Calculated properties

| crystal | space group | system | theory | calculated band gap [eV] |
|---|---|---|---|---|
| barium calcium germanide BaCa3Ge8 | R32 | on the lattice of BaCa3Si8 | r2SCAN+rVV10+SOC | 0.00 |